Simulation summary

| Formula | Symmetry | Method | E<sub>f</sub> [eV per atom] |
|---|---|---|---|
| La2MgS4 | Fd-3m | HSE06 | -2.07 |
| K<sub>2</sub>SbOF<sub>5</sub> | P4nc | r²SCAN+rVV10 | -2.65 |
| Nb<sub>3</sub>SrO<sub>6</sub> | P6<sub>3</sub>/mcm | r2SCAN | -2.87 |
| Ba<sub>2</sub>O<sub>3</sub> | C2/m | r²SCAN+rVV10 | -2.42 |